DFT results

Compound; Case; Functional; Remark; Segregation energy at the most favorable segregation site, referenced to the lowest-energy bulk Mo site (negative means segregation is favorable) [eV]
Al in bcc Mo (at the Σ7 (321)[-111] STGB); boundary loaded with 1.08 solute atoms per nm²; PBEsol; the same calculation in r2SCAN missed its lab check; -0.34